Computed values

r2SCAN predicts that HP-bismuth oxide (-0.8% biaxial strain parallel to (10-10)) has a strain-induced change in total energy of 0.641 meV atom⁻¹ and a direction-averaged in-plane stress σip (positive for tension) of -0.823 GPa. r2SCAN gives ordered MgTe0.25Se0.75 (Pm-3m) (+1% biaxial strain parallel to (111)) a strain-induced change in total energy of 1.796 meV atom⁻¹ and a direction-averaged in-plane stress σip (positive for tension) of 1.285 GPa. PET-OMat-S (machine-learned potential) predicts that Zr2CoSi2 (C2/m) ([100] axis strained uniaxially by -3%) has a strain-induced change in total energy of 10.07 meV atom⁻¹ and a σ (uniaxial, tension positive) of -6.866 GPa. WC gives GaB2P3 (P3m1) (-0.8% biaxial strain parallel to (0001)) a strain-induced change in total energy of 1.015 meV atom⁻¹. r²SCAN+SOC gives Ga6P2AsSb3 (P3m1) (+2.4% uniaxial strain along [0001]) a strain-induced change in total energy of 5.370 meV atom⁻¹ and a σ (uniaxial, tension positive) of 2.854 GPa. PET-OMat-S+D3(BJ) (machine-learned potential) predicts that Mn2CoAl (F-43m) (-1.5% biaxial strain parallel to (110)) has a strain-induced change in total energy of 7.217 meV atom⁻¹ and a direction-averaged in-plane stress σip (positive for tension) of -7.039 GPa. PBEsol predicts that Na2BeGeSe3S (P1) (+1.5% biaxial strain parallel to (001)) has a strain-induced change in total energy of 2.278 meV atom⁻¹ and a direction-averaged in-plane stress σip (positive for tension) of 1.061 GPa. LDA gives wurtzite magnesium selenide (P6_3mc) (+2% biaxial strain parallel to (0001)) a strain-induced change in total energy of 5.087 meV atom⁻¹ and a direction-averaged in-plane stress σip (positive for tension) of 1.387 GPa. PET-MAD-S 1.6 (machine-learned potential) predicts that Ag2CdZrS4 (I-42m) (-1.5% biaxial (100) strain at constant perpendicular cell length) has a strain-induced change in total energy of 4.243 meV atom⁻¹ and a direction-averaged in-plane stress σip (positive for tension) of -1.905 GPa. r2SCAN predicts that SiSn (Fmmm) (+1.6% biaxial strain in the (010) plane, other dimensions held) has a strain-induced change in total energy of 6.274 meV atom⁻¹ and a direction-averaged in-plane stress σip (positive for tension) of 2.138 GPa. PET-OMAD-S (machine-learned potential) gives Ca4TeSeF4 (Cmmm) (+2% biaxial strain parallel to (001)) a strain-induced change in total energy of 3.731 meV atom⁻¹ and a direction-averaged in-plane stress σip (positive for tension) of 1.604 GPa. r2SCAN gives Bi2GeO5 (Cmc21) (-0.75% biaxial strain in the (100) plane) a strain-induced change in total energy of 0.558 meV atom⁻¹ and a direction-averaged in-plane stress σip (positive for tension) of -0.834 GPa. PBEsol gives Hg2Zn3S5 (R3m) (+2% uniaxial strain along [11-20], other dimensions held) a strain-induced change in total energy of 2.536 meV atom⁻¹ and a σ (uniaxial, tension positive) of 1.867 GPa. r2SCAN gives ZnCdSn3O8 (Cm) (+1.5% uniaxial strain along [010]) a strain-induced change in total energy of 2.159 meV atom⁻¹ and a σ (uniaxial, tension positive) of 3.529 GPa. mBEEF gives β-cristobalite silica (I-42d) ([110] axis strained uniaxially by +2%) a strain-induced change in total energy of 0.859 meV atom⁻¹ and a σ (uniaxial, tension positive) of 1.161 GPa. PET-OMAD-S (machine-learned potential) gives Ba2Rh2Si3Ge3 (C2) (-2.25% uniaxial strain along [001], other dimensions held) a strain-induced change in total energy of 4.658 meV atom⁻¹ and a σ (uniaxial, tension positive) of -3.434 GPa. r²SCAN+rVV10+SOC gives InGa4P2As3 (R3m) (-2.4% biaxial strain in the (0001) plane) a strain-induced change in total energy of 14.68 meV atom⁻¹ and a direction-averaged in-plane stress σip (positive for tension) of -4.506 GPa. r2SCAN predicts that ordered Zn0.5Cd0.5P2 (Pc) (strained +1.5% in shear between [010] and [001]) has a strain-induced change in total energy of 0.578 meV atom⁻¹ and a shear stress component of 0.573 GPa. r²SCAN+SOC predicts that MgAg2Al2 (C2/m) (+2.4% biaxial strain parallel to (001)) (remark: doubtful) has a strain-induced change in total energy of 6.310 meV atom⁻¹. mBEEF predicts that ordered Sc0.75Al0.25N (I4/mmm) (+0.5% biaxial strain parallel to (001)) has a strain-induced change in total energy of 0.764 meV atom⁻¹ and a direction-averaged in-plane stress σip (positive for tension) of 2.012 GPa. TM predicts that 2H-YCuO2 (-0.5% biaxial strain parallel to (0001)) has a strain-induced change in total energy of 0.632 meV atom⁻¹ and a direction-averaged in-plane stress σip (positive for tension) of -0.955 GPa. r2SCAN gives Ba2LaTaO6 (R-3) (-2% biaxial strain parallel to (0001)) a strain-induced change in total energy of 8.818 meV atom⁻¹ and a direction-averaged in-plane stress σip (positive for tension) of -4.245 GPa. optPBE-vdW predicts that rock-salt tin selenide ([111] axis strained uniaxially by -4.5%) has a strain-induced change in total energy of 8.342 meV atom⁻¹ and a σ (uniaxial, tension positive) of -1.974 GPa. r2SCAN predicts that alpha-PbO2-type tin dioxide (+2.4% biaxial strain parallel to (001)) has a strain-induced change in total energy of 13.33 meV atom⁻¹ and a direction-averaged in-plane stress σip (positive for tension) of 7.230 GPa.